Crystal  System  Method  Remark  Defect-induced band shift in cation layer 1 with respect to the Fermi level [eV]  Defect-induced band shift in cation layer 2 with respect to the Fermi level [eV]  Defect-induced band shift in cation layer 3 with respect to the Fermi level [eV]  Defect-induced band shift in cation layer 4 with respect to the Fermi level [eV]  Defect-induced band shift in cation layer 5 with respect to the Fermi level [eV]  Defect-induced band shift in cation layer 6 with respect to the Fermi level [eV]
IrAl(110)/w-AlN(0001)/IrAl(110) heterostructure under short-circuit boundary conditions  8 cation planes thick, CsCl-type IrAl strained to fit the film, abrupt single-domain model, polarized from bottom to top, with one N vacancy in the outermost layer at the top interface, one per 83 Å², neutral cell, planes counted from the interface that the polarization points away from  r2SCAN+rVV10  not checked against measurements; the electrode is strained by up to 5.8%  -0.02  -0.04  -0.06  -0.09  -0.11  -0.14
MFM capacitor at V = 0 (film: Pca21 Hf0.5Zr0.5O2 (001), both electrodes: TiC (111) with Ti termination)  8 cation planes thick, ordered alloy, rock-salt TiC strained to fit the film, abrupt single-domain model, polarization counted from cubic fluorite, polarized from bottom to top, with one O moved from the film's outermost layer into the electrode at the top interface, one per 79 Å², neutral cell, planes counted from the interface that the polarization points away from  r2SCAN+rVV10  not checked against measurements; an electrode reconstructed; the defect may be spread over several sites; the film became distorted at an interface  0.02  0.05  0.07  0.09  0.12  0.15
MFM capacitor at V = 0 (film: Pca21 ZrO2 (001), both electrodes: Ir (110))  8 cation planes thick, fcc Ir strained to fit the film, abrupt single-domain model, polarization counted from cubic fluorite, polarized from bottom to top, with one O moved from the film's outermost layer into the electrode at the top interface, one per 80 Å², neutral cell, planes counted from the interface that the polarization points away from  r2SCAN+rVV10  not checked against measurements; an electrode reconstructed; the defect may be spread over several sites  -0.04  -0.03  -0.01  0.00  0.01  0.01
a shorted capacitor of wurtzite Al0.67Sc0.33N (0001) between Al(111) electrodes  8 cation planes thick, ordered alloy with zigzag chains of the rarer cation, fcc Al strained to fit the film, abrupt single-domain model, polarized from bottom to top, with one N vacancy in the outermost layer at the bottom interface, one per 55 Å², neutral cell, planes counted from the interface that the polarization points away from  r2SCAN+rVV10  not checked against measurements; an electrode reconstructed  -0.26  -0.04  -0.01  -0.01  0.00  0.01